First-principles data

- ordered PbS₀.₂₅Se₀.₂₅Te₀.₅ (C2/m): SevenNet-0 (machine-learned potential) bulk modulus 41 GPa
- MoTe<sub>2</sub>, atomically thin sheet: DFT (PBEsol) electron affinity 3.74 eV